orthorhombic ordered Mg₀.₇₅Cd₀.₂₅VF₄ (space group Cmmm), (201) surface plane
functional: r2SCAN+U
remark: may be polar
specific surface energy: 0.73 J/m2

CrAl2C2 (space group C2), (010) surface
functional: DFT (r2SCAN)
specific surface energy: 1.93 J/m2

NaSn2(PO4)3 (space group R-3), (01-12) surface
functional: DFT (r2SCAN)
specific surface energy: 0.96 J/m2

Ag2BiBrF4 (space group C2/m), (001) surface
functional: DFT (r2SCAN)
remark: may be polar
specific surface energy: 0.97 J/m2

orthorhombic VCr₂BO₆ (space group Pnma), (011) surface plane
functional: DFT (r2SCAN)
specific surface energy: 1.79 J/m2

tetragonal ZnSiSb₂ (space group I-42d), (110) surface plane
functional: DFT (r2SCAN)
specific surface energy: 0.62 J/m2

orthorhombic ZrAs (space group Cmcm), (010) surface plane
functional: DFT (r2SCAN)
specific surface energy: 0.83 J/m2

hexagonal MnGe (space group P6₃/mmc), (11-22) surface plane
functional: DFT (r2SCAN)
specific surface energy: 1.29 J/m2

trigonal Sc₂KAsS₂ (space group P-3m1), (01-14) surface plane
functional: r2SCAN+rVV10
specific surface energy: 0.62 J/m2

monoclinic Ba₄Sb₂Te (space group Cc), (120) surface plane
functional: r2SCAN+rVV10
specific surface energy: 0.64 J/m2

trigonal Ru₂ThP₂ (space group P3₂21), (20-21) surface plane
functional: DFT (r2SCAN)
specific surface energy: 1.61 J/m2

tetragonal RhLaSi₃ (space group I4mm), (112) surface plane
functional: DFT (r2SCAN)
specific surface energy: 1.28 J/m2

tetragonal AlCu₁₇P₉ (space group I-4m2), (301) surface plane
functional: DFT (r2SCAN)
specific surface energy: 0.75 J/m2

trigonal Hf₂GeSeS₄ (space group P3m1), (01-18) surface plane
functional: DFT (r2SCAN)
remark: may be polar
specific surface energy: 0.41 J/m2

MgCuGa2 (space group P4/mmm), (110) surface
functional: DFT (r2SCAN)
specific surface energy: 0.72 J/m2

cubic Pa₂Pb₂O₇ (space group Fd-3m), (331) surface plane
functional: r2SCAN+rVV10
specific surface energy: 0.89 J/m2